First-principles data

According to GGA-PBEsol, Cu8SbAs3 in Amm2 (+1% biaxial strain in the (010) plane, other dimensions held) has a density of states within about 0.4 eV of the Fermi level of 0.321 states/eV per atom.